Computed values

Q: What does PET-OMat-S (machine-learned potential) give for CrTi2ZrC4 in No. 12?
A: The heat of formation is -0.54 eV atom⁻¹.